compound	space group	system	theory	result
NiMn2SnO6	R3	+3% biaxial strain in the (0001) plane, other dimensions held	HSE03	maximum spin magnetic moment on a single atom 4.399 Bohr magnetons
NbSi3C2Ge2	P3m1	-	GFN1-xTB (tight binding)	bulk modulus B 97 GPa
NbMo3C3Si	Immm	-	PET-OMAD-S (machine-learned potential)	volume per atom 11.8 Å³/atom
Rh2LuAs2	P4/nmm	-	DFT-PBE	E_form -0.76 eV per atom